DFT results

Formula & Space group & Case & Method & Remark & Result & lab value \\
\hline
Si$_{0.5}$Ge$_{0.5}$(001)-(2×1) at the Si in-plane lattice parameter (ε = −2.0%), otherwise clean & - & reaction BCl2* → BCl* + Cl* (decomposition of an adsorbed fragment; the group's Cl moves to a surface Si atom that is two bonds from its site, and its B atom bonds to a surface Ge atom that is two bonds from its site) at the two atoms of one dimer (Si-BCl2 and Si-Cl), 2.36 nm² surface cell & RPBE//r²SCAN+rVV10 & r2SCAN+rVV10 missed its lab check on barriers; a state with two lone dangling bonds may have a lower, spin-polarized form; may be too high, as neighbouring dimers tilt alike at a saddle; one random arrangement of the alloy; the saddle covers only part of the step & activation barrier 0.71 eV; reverse barrier 0.11 eV & - \\
4H-SiC & - & chlorine-boron pair (ClC–BSi), most favourable atomic arrangement for each defect charge & r²SCAN & not checked against measurements & lowest principal value of the elastic dipole (positive if it expands the crystal) (charge 0) 2.5 eV; middle principal value of the elastic dipole (positive if it expands the crystal) (charge 0) 7.4 eV; highest principal value of the elastic dipole (positive if it expands the crystal) (charge 0) 13.1 eV & - \\
reactant complex of the gas-phase insertion Ru(CH3)Cp(CO)2 + SiCl2 → Ru(SiCl2CH3)Cp(CO)2 & - & total electron spin 0 & ωB97M-V//ωB97X-D3(BJ) & not checked against measurements & enthalpy at 298 K relative to the separated reactants -27.2 kJ/mol & - \\
near-interface Sn_Ga in an a-HfO$_{2}$/a-InGa$_{3}$Zn$_{2}$O$_{8}$ stack & - & 0.4 Å from interface 2 in a-InGa$_{3}$Zn$_{2}$O$_{8}$, coordinated by 4 O & r²SCAN & one site in one model; shallow levels aren't counted & stable charge across the gap of amorphous InGa3Zn2O8 1 e & - \\
clean Si(001)-2×1, strained by +1.5% in its plane & - & neutral P atom on Si's site, 2.44 nm² supercell & r²SCAN+rVV10 & the reference's carrier lies at the surface, so it depends on that one's depth & change in the cell's outward dipole (with P in the sixth atomic layer, from the slab with P in the ninth atomic layer) 0.33 e Å & - \\
cubic GaSb & F$\bar{4}$3m, no. 216 & - & r²SCAN & - & lattice constant a 6.135 Å & a = 6.096 Å (zincblende, 298 K) \\
cubic In$_{2}$O$_{3}$ & - & iridium incorporated on the indium sublattice (IrIn), charge +2, spin 1, on the In site with 6 O at a mean 2.18 Å, about Ci symmetry & DD-PBE0 on HSE06 geometries & - & net spin on all the In atoms 0.04 electrons; net spin on all the Ir atoms 1.25 electrons; net spin on all the O atoms 0.71 electrons & - \\
ordered Hf$_{0.5}$Zr$_{0.5}$O$_{2}$ & Pc, no. 7 & vacancy-gallium pair (VO–GaHf), at an O site coordinated by 2 Hf and 1 Zr (mean distance 2.11 Å), magnetic moment 1 μB in charge state 0 and 0 μB in charge state -1 & r²SCAN + one-dimensional multiphonon theory with HSE06 coupling & one charge is never the lowest (negative U); one vibration describes it poorly; the host also self-traps holes; other routes probably dominate; such values missed their lab check badly, and real capture can be far faster & direct multiphonon capture cross-section at 300 K (hole capture at charge -1) 4.8e-18 cm² & - \\
amorphous In-Ga-Zn oxide (In:Ga:Zn = 1:1:4) & - & Zn atom (bonded to 4 O at 1.93 to 2.01 Å), defect-free, quenched sample 6 & r²SCAN with semicore states & such values missed their lab check; a learned potential made the glass & quadrupole coupling C_Q of ⁶⁷Zn 15.4 MHz & - \\
α-quartz SiO$_{2}$ & P3$_{2}$21, no. 154 & vacancy-carbon pair (VO–CSi), total spin moment of 0 μB in the 0 charge state and 1 μB in the -1 charge state, with a metastable structure in the -1 charge state & HISS & from an extrapolated curve; such values missed their lab check & relaxation energy (charge -1, from the geometry of charge 0) 2.32 eV; Huang Rhys factor (charge -1, from the geometry of charge 0) 77 & - \\
the aqueous cleavage of the Si-N bond of Si(NHSiH3)3-NH2 (a cluster model of silicon nitride) by H3PO4 with H3O⁺ & - & 3 further explicit waters, etchant at 1 mol/L, its parts already together, associative path & PBE0-D3(BJ)/SMD//B3LYP-D4 & this method missed its lab check; the change with temperature is unreliable; ωB97M-V's Si-N barriers are far below those from measured etch rates & log10 of the Eyring rate per bond in s⁻¹ (160 °C, 1 mol/L of preassociated etchant) 9.7 & - \\
FeCl$_{2}$ surface with (10$\bar{1}$4) orientation & - & reaction Fe(CH3CN)2* + 2 Cl* → Fe vacancy + FeCl2(CH3CN)2(g) at a top Fe atom (originally bonded to 5 Cl), 1.50 nm² surface cell & rev-vdW-DF2//r²SCAN+rVV10 & not checked against measurements; includes a rearrangement of the surface; its electronic state is in doubt; the vacancy's form may be peculiar to r2SCAN+rVV10 & desorption energy of the etch product 1.06 eV & - \\
aqueous cleavage of the Si-Cl bond of Si(SiH3)3-Cl (a cluster model of silicon after a halogen's etch) by HO2⁻ (keeping its O-O bond) & - & 3 extra explicit H2O, [etchant] = 1 M, associative alternative to the lowest pathway found & ωB97M-V/C-PCM//B3LYP-D4 & this method missed its lab check; rough, as a constrained structure stands in for a saddle & Gibbs energy barrier at 25 °C (largest rise from the reactants or any minimum reached first) 28.5 kJ/mol & - \\
aqueous [Ca(C6H4O2)(OH)(H2O)5]⁻ & - & distorted dodecahedral, singlet, ligand bound by 2 phenolic O; ligand, in any protonation state: catecholate & ωB97M-V/SMD//B3LYP-D4 with no outer waters & - & intrinsic atomic orbital charge on Ca 1.77 e; intrinsic atomic orbital charge on the catecholate ligand -1.70 e; mean intrinsic atomic orbital charge per water ligand -0.07 e; intrinsic atomic orbital charge on the hydroxide ligand -0.72 e; intrinsic atomic orbital charge on the most positive H 0.417 e & - \\
Hf$_{2}$Si$_{2}$O$_{5}$N$_{2}$ in the amorphous state & - & reaction Hf-O + H2 → Hf-H + H-O of one molecule with one Hf-O bond, local environment of one bond selected as typical: 2.17 Å long, 6 O and 1 N on the attacked Hf, 1 Si and 2 Hf on the outgoing O, whose other bonds lie at 98° and 121° to it & rev-vdW-DF2 on r²SCAN+rVV10 geometries & not checked against measurements; a learned potential made the glass; the search is unsure in glasses with a metal & energy of the molecule beside the bond before it reacts (relative to the free gas and the empty glass) 0.34 eV & - \\
pristine ($\bar{1}$11) facet of m-HfO$_{2}$ & - & surface O atom (bonded to H and 2 Hf; 0.1 Å above the adsorbate-free surface's top heavy atom) beside reacted SiMe3(OH) (split into C3H9OSi (on Hf) and H (on O)), areal coverage of 0.76 per square nanometer & HSE06 ΔSCF on r²SCAN+rVV10 geometries & its lab check passed, but had no case like this; other products may be lower & core-level O 1s binding energy (from the vacuum level of the adsorbate-free surface, calibrated to one measured line) 537.14 eV; core-level O 1s binding-energy shift (relative to the substrate's own line) 1.66 eV & - \\